With binary-encounter-Bethe (BEB) theory on G0W0 levels//ωB97X-D3(BJ), we obtain for gaseous Mn(MeCp)(CO) (name: carbonyl(methylcyclopentadienyl)manganese) (remark: not checked against measurements) a total electron ionization cross section at 50 eV of 20.5 Å², a total electron ionization cross section at 70 eV of 21.9 Å², a total electron ionization cross section at 100 eV of 21.7 Å², a total electron ionization cross section at 200 eV of 17.7 Å², a total electron ionization cross section at 500 eV of 10.7 Å² and a total electron ionization cross section at 1000 eV of 6.61 Å². With BEEF-vdW on rev-vdW-DF2 geometries, we obtain for an ordered monolayer of C6H6O (R-OH → RO* + H*, R = phenyl, H* on a surface anion) on bare tetragonal SrTiO3(001), SrO-ended (Γ = 4.95 molecules nm⁻², 3/cell) (remark: not checked against measurements) a grafting energy per molecule from the vapour onto the ungrafted surface (favourable when negative) of -1.32 eV.